AgPtF<sub>6</sub> [P-1, triclinic], T/K = 300 | r²SCAN | median speed of heat-carrying phonons along the lowest-κ direction: 1.3 km s⁻¹ | median τ of heat-carrying phonons along the direction of lowest κ: 4.6 ps
LiCrBr<sub>4</sub> [P2/m, monoclinic], T/K = 300 | r2SCAN+U+rVV10 | median speed of heat-carrying phonons along the lowest-κ direction: 1.2 km s⁻¹ | median τ of heat-carrying phonons along the direction of lowest κ: 18 ps
BiCrSe3 [P21/m], at 300 K | r2SCAN+rVV10 | median v<sub>g</sub> of heat-carrying phonons along the κ<sub>max</sub> direction: 1.5 km s⁻¹ | median phonon scattering time for heat-carrying modes in the direction of best heat conduction: 30 ps
manganese thiochromite [C2/m, monoclinic], T/K = 300 | r²SCAN | median speed of heat-carrying phonons along the lowest-κ direction: 2.2 km s⁻¹ | median τ of heat-carrying phonons along the direction of lowest κ: 12 ps
barium thioaluminate [Cccm, orthorhombic], T/K = 600 | r2SCAN+rVV10 | median speed of heat-carrying phonons along the lowest-κ direction: 2.0 km s⁻¹ | median τ of heat-carrying phonons along the direction of lowest κ: 8.8 ps
RbCr<sub>3</sub>S<sub>5</sub> [C2/m, monoclinic], T/K = 600 | r²SCAN | median speed of heat-carrying phonons along the lowest-κ direction: 1.8 km s⁻¹ | median τ of heat-carrying phonons along the direction of lowest κ: 12 ps
AlSiSe<sub>3</sub> [P-31m, trigonal], T/K = 600 | r2SCAN+rVV10 | median v<sub>g</sub> of heat-carrying phonons along the κ<sub>max</sub> direction: 2.6 km s⁻¹ | median phonon scattering time for heat-carrying modes in the direction of best heat conduction: 7.3 ps
La<sub>4</sub>N<sub>2</sub>S<sub>3</sub> [Pnnm, orthorhombic], T/K = 300 | r²SCAN | median speed of heat-carrying phonons along the lowest-κ direction: 1.4 km s⁻¹ | median τ of heat-carrying phonons along the direction of lowest κ: 11 ps
AlPSe<sub>4</sub> [P-42c, tetragonal], T/K = 300 | r2SCAN+rVV10 | median v<sub>g</sub> of heat-carrying phonons along the κ<sub>max</sub> direction: 2.0 km s⁻¹ | median phonon scattering time for heat-carrying modes in the direction of best heat conduction: 3.5 ps
BaGdCuSe<sub>3</sub> [Cmcm, orthorhombic], T/K = 300 | r2SCAN+rVV10 | median speed of heat-carrying phonons along the lowest-κ direction: 1.5 km s⁻¹ | median τ of heat-carrying phonons along the direction of lowest κ: 20 ps
In(TeO<sub>3</sub>)Cl [P2<sub>1</sub>/c, monoclinic], T/K = 300 | r2SCAN+rVV10 | median speed of heat-carrying phonons along the lowest-κ direction: 1.5 km s⁻¹ | median τ of heat-carrying phonons along the direction of lowest κ: 35 ps
K<sub>2</sub>SnAs<sub>2</sub>S<sub>6</sub> [P-3, trigonal], T/K = 300 | r2SCAN+rVV10 | median speed of heat-carrying phonons along the lowest-κ direction: 1.4 km s⁻¹ | median τ of heat-carrying phonons along the direction of lowest κ: 7.1 ps
TaOF3 [Cmcm], at 300 K | r2SCAN+rVV10 | median speed of heat-carrying phonons along the lowest-κ direction: 1.4 km s⁻¹ | median τ of heat-carrying phonons along the direction of lowest κ: 5.7 ps
Sr2BiAlS5 [Cmc21], at 600 K | r²SCAN | median v<sub>g</sub> of heat-carrying phonons along the κ<sub>max</sub> direction: 1.5 km s⁻¹ | median phonon scattering time for heat-carrying modes in the direction of best heat conduction: 2.2 ps
BaGaAlSe<sub>4</sub> [P4/nbm, tetragonal], T/K = 300 | r2SCAN+rVV10 | median v<sub>g</sub> of heat-carrying phonons along the κ<sub>max</sub> direction: 1.6 km s⁻¹ | median phonon scattering time for heat-carrying modes in the direction of best heat conduction: 10 ps
AgSi2BO6 [C2/c], at 300 K | r²SCAN | median v<sub>g</sub> of heat-carrying phonons along the κ<sub>max</sub> direction: 3.7 km s⁻¹ | median phonon scattering time for heat-carrying modes in the direction of best heat conduction: 1.2 ps
BaTaSbO<sub>6</sub> [P-31c, trigonal], T/K = 600 | r²SCAN | median speed of heat-carrying phonons along the lowest-κ direction: 1.6 km s⁻¹ | median τ of heat-carrying phonons along the direction of lowest κ: 5.4 ps
cesium nickel trichloride [P6<sub>3</sub>/mmc, hexagonal], T/K = 300 | r2SCAN+U+rVV10 | median v<sub>g</sub> of heat-carrying phonons along the κ<sub>max</sub> direction: 2.2 km s⁻¹ | median phonon scattering time for heat-carrying modes in the direction of best heat conduction: 2.6 ps
Ca<sub>2</sub>BrClF<sub>2</sub> [P4mm, tetragonal], T/K = 600 | r2SCAN+rVV10 | median v<sub>g</sub> of heat-carrying phonons along the κ<sub>max</sub> direction: 2.0 km s⁻¹ | median phonon scattering time for heat-carrying modes in the direction of best heat conduction: 1.5 ps
Li<sub>3</sub>Al(BO<sub>3</sub>)<sub>2</sub> [P-1, triclinic], T/K = 300 | r²SCAN | median speed of heat-carrying phonons along the lowest-κ direction: 2.2 km s⁻¹ | median τ of heat-carrying phonons along the direction of lowest κ: 8.6 ps
trigonal tellurium, T/K = 600 | r2SCAN+rVV10 | median speed of heat-carrying phonons along the lowest-κ direction: 1.0 km s⁻¹ | median τ of heat-carrying phonons along the direction of lowest κ: 5.3 ps
Ni2WSe4 [I-42m], at 300 K | r2SCAN+rVV10 | median speed of heat-carrying phonons along the lowest-κ direction: 0.99 km s⁻¹ | median τ of heat-carrying phonons along the direction of lowest κ: 34 ps
CaBiSe<sub>2</sub>F [P4/nmm, tetragonal], T/K = 300 | r2SCAN+rVV10 | median speed of heat-carrying phonons along the lowest-κ direction: 1.3 km s⁻¹ | median τ of heat-carrying phonons along the direction of lowest κ: 13 ps
magnesium indium selenide [R-3m, rhombohedral], T/K = 600 | r2SCAN+rVV10 | median v<sub>g</sub> of heat-carrying phonons along the κ<sub>max</sub> direction: 1.5 km s⁻¹ | median phonon scattering time for heat-carrying modes in the direction of best heat conduction: 10 ps